CsRbTe2 in P-6m2, No. 187; r2SCAN meta-GGA; enthalpy of formation -1.0 eV atom⁻¹
tavorite LiV(PO4)F; r2SCAN+U; gravimetric energy density as a cathode for Li-ion batteries 596 Wh/kg
NiCo2O2F4 in P42/mnm; r2SCAN+U; magnetic moment 0.7 μB per atom
ZrTiCo2 in Fm-3m, No. 225; DFT (PBE); maximum local magnetic moment 1.03 μB; volume magnetization μ_0M 0.35 T; magnitude of the spin polarisation of the Fermi-level density of states 50 %; energetic preference for ferromagnetism over the lowest-lying alternative ordering 22 meV per magnetic atom